DFT results

TiIrAuCu in No. 47 was studied in PET-OMAD-S (machine-learned potential), where its lowest optical phonon frequency at Γ (imaginary shown as negative) equals 84.51 1/cm.
Within HSE, K3NaC4N4 in No. 6 is found to have a calculated E_gap of 6.91 eV.
Within HISS, AgCu in No. 221 (with the lattice vectors of PdCu) is found to have a N(E) within ~0.2 eV of E_F of 0.221 states/eV per atom and a mean magnitude of the group velocity on the Fermi surface of 16.11 10⁵ m/s.
Within r²SCAN, Al2B3N4As in No. 44 is found to have a D_calc of 3.966 g/cc, an average distance from each atom to its closest neighbor of 1.770 Å, a lattice parameter a of 2.935 Å, a b lattice parameter of 2.943 Å, a cell parameter along the c axis of 21.07 Å and an avg. NN distance at the As site (4 neighbors) of 1.966 Å.
Within r²SCAN, In4NPAs2 in No. 160 (ε_[1-100] = +1%, uniaxial) is found to have a calculated E_gap of 0.00 eV.
Within GGA-PBEsol, LaRuC2 in No. 63 is found to have an E_form of -0.22 eV atom⁻¹.
RbSrMg4 in No. 216 was studied in SCAN, where its volume per atom equals 33.5 Å³ per atom.
Ag7Sn in No. 225 (under biaxial strain of +1% in the (111) plane) was studied in HSE, where its calculated E_gap equals 0.00 eV.